Calculated properties

## Ca3SiO in Pm-3m, (210) surface, ending in half a plane of CaSi over Ca2O, from the bulk band edges
HSE06 hybrid DFT results
conduction band minimum below the vacuum level: 2.35 eV

## bixbyite In₂O₃ in Ia3̄, zinc–carbon defect pair (Zn_In–C_O)
HSE06 hybrid DFT results
remark: C_O–Zn_In(+5) may not be converged
spin magnetic moment in the +5 charge state: 0 μB